First-principles data

| Formula | Space group | Case | Functional | Remark | Result |
|---|---|---|---|---|---|
| Zr<sub>6</sub>FeNi | I4/mmm, No. 139 | - | PBEsol | - | average DOS within approximately ±0.2 eV of the Fermi level 1.012 states/eV per atom; spin polarisation near the Fermi level -1.92 %; largest local magnetic moment (spin contribution) 0.539 μB |
| ScInTe<sub>2</sub> | R-3m, No. 166 | - | r2SCAN | - | average DOS within approximately ±0.2 eV of the Fermi level 0.212 states/eV per atom; average electron speed at the Fermi level 2.434 10⁵ m/s; Voigt–Reuss–Hill shear modulus 22.87 GPa; polycrystalline Young's modulus (Hill) 56.09 GPa; c<sub>11</sub> 66.14 GPa; c<sub>12</sub> 17.65 GPa |
| AuCu<sub>2</sub>Li | I-4m2, No. 119 | - | N12-SX | - | average DOS within approximately ±0.2 eV of the Fermi level 0.205 states/eV per atom; average electron speed at the Fermi level 12.16 10⁵ m/s |
| TiTaAl<sub>6</sub> | C2/m, No. 12 | - | r2SCAN | - | average DOS within approximately ±0.2 eV of the Fermi level 0.300 states/eV per atom |
| Ag<sub>7</sub>Ga<sub>2</sub> | P-3m1, No. 164 | -1% uniaxial deformation along [0001] | r2SCAN | - | average DOS within approximately ±0.2 eV of the Fermi level 0.269 states/eV per atom; E<sub>strained</sub> − E<sub>unstrained</sub> 0.708 meV per atom; uniaxial tensile stress (negative in compression) -1.105 GPa |
| InGeSb | Cm | - | PBEsol | - | average DOS within approximately ±0.2 eV of the Fermi level 0.402 states/eV per atom |
| In<sub>3</sub>AlN<sub>3</sub>Sb | P3m1, No. 156 | - | WC | - | average DOS within approximately ±0.2 eV of the Fermi level 0.191 states/eV per atom |
| CaAg<sub>2</sub>GeO<sub>4</sub> | I222, No. 23 | in the SrAg<sub>2</sub>GeO<sub>4</sub> lattice | vdW-DF-cx | - | average DOS within approximately ±0.2 eV of the Fermi level 0.048 states/eV per atom |
| Ta4Pd | I4/m | - | HSE06 | - | average DOS within approximately ±0.2 eV of the Fermi level 0.664 states/eV per atom |
| δ-tantalum(III) nitride | - | P = 7.5 GPa | HSE06 | - | average DOS within approximately ±0.2 eV of the Fermi level 0.303 states/eV per atom; average electron speed at the Fermi level 12.29 10⁵ m/s |
| Pt<sub>3</sub>PdCo<sub>4</sub> | P4mm, No. 99 | moments aligned ferromagnetically | HSE06 | - | average DOS within approximately ±0.2 eV of the Fermi level 0.374 states/eV per atom; spin polarisation near the Fermi level -40.82 %; largest local magnetic moment (spin contribution) 2.378 μB |
| TiBr<sub>2</sub>Cl | Ama2, No. 40 | - | r2SCAN+rVV10 | - | average DOS within approximately ±0.2 eV of the Fermi level 0.348 states/eV per atom; largest local magnetic moment (spin contribution) 0.003 μB |
| molybdenum diarsenide | Cmc2<sub>1</sub>, No. 36 | (001) in-plane biaxial strain of -1% | AM05 | - | average DOS within approximately ±0.2 eV of the Fermi level 0.200 states/eV per atom |
| Sr2PtIn3Ga4 | P-4m2 | - | optB88-vdW | doubtful | average DOS within approximately ±0.2 eV of the Fermi level 0.371 states/eV per atom |
| Sr2TiIrO6 | C2/m | - | HSE06 | - | average DOS within approximately ±0.2 eV of the Fermi level 0.362 states/eV per atom |
| LuNiP<sub>2</sub> | P4/nmm, No. 129 | - | r2SCAN | - | average DOS within approximately ±0.2 eV of the Fermi level 0.673 states/eV per atom |
| NbNi7 | Fm-3m | on the lattice of NbRh7 | PBEsol | - | average DOS within approximately ±0.2 eV of the Fermi level 1.321 states/eV per atom; spin polarisation near the Fermi level -69.26 %; largest local magnetic moment (spin contribution) 0.952 μB |
| Co2Pt4AuPd | P4mm | - | r2SCAN | - | average DOS within approximately ±0.2 eV of the Fermi level 0.926 states/eV per atom; spin polarisation near the Fermi level -44.43 %; largest local magnetic moment (spin contribution) 2.211 μB |
| RuCu<sub>2</sub> | P-3m1, No. 164 | - | LDA | - | average DOS within approximately ±0.2 eV of the Fermi level 0.854 states/eV per atom; average electron speed at the Fermi level 4.304 10⁵ m/s |
| PtCu3 | Pm-3m | +1.5% uniaxial strain along [110] | rVV10 | - | average DOS within approximately ±0.2 eV of the Fermi level 0.463 states/eV per atom; E<sub>strained</sub> − E<sub>unstrained</sub> 1.219 meV per atom; uniaxial tensile stress (negative in compression) 1.930 GPa |
| SrPd2CdAl | I-4m2 | - | HSE06 | - | average DOS within approximately ±0.2 eV of the Fermi level 0.371 states/eV per atom |
| PtNi<sub>7</sub> | P-6m2, No. 187 | +2.4% biaxial strain in (0001), no Poisson relaxation | r2SCAN | - | average DOS within approximately ±0.2 eV of the Fermi level 1.436 states/eV per atom; spin polarisation near the Fermi level -78.55 %; largest local magnetic moment (spin contribution) 0.866 μB; half-trace of the in-plane stress tensor (compression negative) 10.34 GPa |
| AgScInAl | Pmmm | -1.5% uniaxial strain along [010] | SCAN+rVV10 | - | average DOS within approximately ±0.2 eV of the Fermi level 0.473 states/eV per atom; average electron speed at the Fermi level 6.725 10⁵ m/s; E<sub>strained</sub> − E<sub>unstrained</sub> 1.687 meV per atom; uniaxial tensile stress (negative in compression) -1.572 GPa |
| MnFeGe | Pmmn, No. 59 | (001) in-plane biaxial strain of +0.8% | LDA | - | average DOS within approximately ±0.2 eV of the Fermi level 0.718 states/eV per atom; spin polarisation near the Fermi level -23.10 %; largest local magnetic moment (spin contribution) 2.487 μB; magnetocrystalline anisotropy energy E<sub>MCA</sub> (positive favors an easy axis) -0.056 meV per atom; volumetric magnetocrystalline anisotropy K<sub>mc</sub> (positive for easy axis, negative for easy plane) -0.740 MJ/m³; orbital magnetic moment of the most magnetic element 0.035 μB |